Task: estimate the r²SCAN result for Ta5CrFe4 (P4/mmm, tetragonal).
Answer: 5d-projected electron count per Ta site in the occupied bands 4.0, barycentre of the filled part of the Ta 5d band referenced to the Fermi energy -2.71 eV, 3d-projected electron count per Cr site in the occupied bands 5.2, barycentre of the filled part of the Cr 3d band referenced to the Fermi energy -1.68 eV, 3d-projected electron count per Fe site in the occupied bands 6.9 and barycentre of the filled part of the Fe 3d band referenced to the Fermi energy -2.14 eV

Task: estimate the r²SCAN result for La2Ni4SnAs3 (P-4m2).
Answer: 5d-projected electron count per La site in the occupied bands 2.3, barycentre of the filled part of the La 5d band referenced to the Fermi energy -2.92 eV, 4f-projected electron count per La site in the occupied bands 0.2, barycentre of the filled part of the La 4f band referenced to the Fermi energy -1.86 eV, 3d-projected electron count per Ni site in the occupied bands 8.9 and barycentre of the filled part of the Ni 3d band referenced to the Fermi energy -1.90 eV